Calculated properties

Formula	Space group	Method	Result
CaCN2	P63/mmc	GGA-PBEsol	net moment 0.00 μB/atom
Cs2YCuBr6	Fm-3m	r²SCAN	volume 33.0 Å³/atom
shandite Ni<sub>3</sub>Sn<sub>2</sub>S<sub>2</sub>	-	r²SCAN	energy of formation -0.39 eV/atom
orthorhombic Au1 I2 Na1	Pmmn	HSE	theoretical least direct gap 3.91 eV; density 4.98 g/cm³
tetragonal Na1 Nb4 O6	P4/mmm	r2SCAN, for the best-conducting or the mean polarisation	energy of the lowest plasmon for the best-conducting or the mean polarisation 12.72 eV
TbPb2Bi	P4/mmm	r2SCAN+rVV10	energy of formation -0.41 eV/atom
trigonal Sb2 Te1 Th2 Y1	P3m1	r²SCAN	density 8.14 g/cm³; energy above competing phases 22 meV/atom; cohesive energy 5.13 eV/atom; states at Fermi level 0.68 per eV per atom
tetragonal ordered Cd<sub>0.5</sub>Zn<sub>0.5</sub>BeTe<sub>2</sub>	I-4	HSE	theoretical least direct gap 2.82 eV